First-principles data

When a V_H⁰ center in hexagonal SrHOI in P6₃mc (32-atom cell) is calculated with HSE06, the average outward movement of the atoms coordinating the defect site is 0.218 Å and the maximum host-atom displacement is 0.218 Å.
We ran BEEF-vdW on the (001) surface of orthorhombic radium silver tin selenide (RaAg₂SnSe₄) in I222 (8.5 Å film) and found that its E_vac − E_CBM is 4.3 eV.
When a neutral La vacancy in LaYCu2O2Te2 in P4mm (32-atom cell, from the pure elements) is calculated with r²SCAN (remark: doubtful), the E_f is 7.1 eV.
When the (001) surface of cubic chromium tin sulfide (Cr₄SnS₈) in F4̄3m (10.0 Å film) is calculated with r²SCAN, the mean NN distance is 2.360 Å, the slab thickness between the outermost nuclei is 7.916 Å and the shortest nearest-neighbor distance is 2.277 Å.
When a freestanding sheet of orthorhombic tin telluride (Sn₂Te₃) in Pnma (2 layers) is calculated with r2SCAN+rVV10, the work function Φ is 5.0 eV.
When the (100) surface of Ir8Cu in I4/mmm (8.1 Å film) is calculated with BEEF-vdW, the density of states within about 0.2 eV of the Fermi energy is 1.330 states/eV per atom.
We ran PBEsol on monoclinic In₃AsSb₂ in Cm and found that its density of states within about 0.4 eV of the Fermi energy is 0.368 states/eV per atom.
When Ti6CrMn2Ir3 in Cmmm is calculated with HSE06, the computed band-gap energy is 0.0 eV.
When a Pb_Sb center (site 3 of 3) in orthorhombic lanthanum nickel antimonide (La₄Ni₃Sb₈) in Fmm2 (1 in 16) is calculated with optB88-vdW (remark: doubtful: it includes the strain energy of another functional's geometry), the energy of substitution is 1.0 eV.
We ran r²SCAN on a P_In center in thortveitite-type In₂Ge₂O₇ in C2/m (1 in 6) and found that its lattice parameter a is 6.766 Å, its b-axis lattice constant is 8.882 Å, its unit-cell parameter c is 4.844 Å, its ⟨d_NN⟩ (dopant site, 6-fold coordination) is 2.253 Å and its volume change per atom is -0.266 %.
We ran PBEsol on monoclinic Cd₂Hg₃Se₂Te₃ in Cm and found that its lattice parameter a is 7.768 Å, its b-axis lattice constant is 4.508 Å, its unit-cell parameter c is 18.52 Å, its D_calc is 7.067 g cm⁻³, its mean NN distance is 2.719 Å and its mean bond length at the Te site for 4-fold coordination is 2.797 Å.
When the (010) surface of Pb4SnSe2Te3 in Imm2 (6.3 Å film) is calculated with HISS, the computed band-gap energy is 1.6 eV.
When a sheet of HfSe5 in Cmcm (2 layers) is calculated with BEEF-vdW, the work function Φ is 5.3 eV.
We ran r²SCAN on a C_Si center in rhombohedral Ge₅Si in R32 (1 in 8) and found that its computed highest occupied to lowest unoccupied eigenvalue gap is 0.150 eV.
We ran BLYP on D019 MoCo3 in P63/mmc and found that its density of states within about 0.4 eV of the Fermi energy is 1.007 states/eV per atom, its spin polarisation in the vicinity of the Fermi level is -0.81 % and its maximum site-projected spin moment is 0.201 μB.
When an As_Sb center in tetragonal titanium copper antimonide (TiCu₂Sb) in P4/mmm (1 in 8) is calculated with PET-OMAD-S (machine-learned potential), the energy of substitution is -0.4 eV.
When the (001) surface of triclinic Mn₂CuAs₂O₈ in P1̄ (6.2 Å film) is calculated with HSE12, the E_vac − E_VBM is 8.0 eV.
When monoclinic Li₂MnTeO₆ in C2 is calculated with r²SCAN, the harmonic mean of the directional hole effective masses is 3.288 m_e and the maximum site-projected spin moment is 2.622 μB.
When the (101̄1) surface of rhombohedral Y-Hf-Ir compound Y₂Hf₂Ir₃ in R3̄m (3.9 Å film) is calculated with HISS, the density of states within about 0.2 eV of the Fermi energy is 0.676 states/eV per atom.
When a v_O⁰ center (next to 1 V) in tetragonal vanadium niobium tungsten oxide (VNbW₂O₁₀) in P4mm (28-atom cell) is calculated with r2SCAN+D3(BJ), the net magnetic moment of the simulation cell (spin only) is 2 μB and the maximum site-projected spin moment is 1.501 μB.
We ran PBEsol+DMFT on a (100) thin film of vanadium rhodium arsenide (VRhAs) (about 12 Å thick) and found that its largest lasting magnetic moment of any d shell in the paramagnetic regime is 1.033 μB, its instantaneous d-shell moment (maximum over sites) is 2.150 μB and its m*/m_band is 1.730.
When an Au_Zn⁰ center (site 3 of 3) in orthorhombic Y-Au-Zn compound Y₂Au₄Zn₅ in Fmmm (33-atom cell) is calculated with HSE06, the density of states within about 0.4 eV of the Fermi energy is 0.299 states/eV per atom.
We ran vdW-DF2 on the (100) surface of In2GeSTe2 in I4mm (8.4 Å film) and found that its E_vac − E_VBM is 4.6 eV.
We ran r2SCAN+D3(BJ) on a V_Ir⁰ center (site 1 of 3) in monoclinic iridium platinum germanide (Ir₃PtGe₄) in Pm (32-atom cell) and found that its density of states within about 0.4 eV of the Fermi energy is 0.299 states/eV per atom.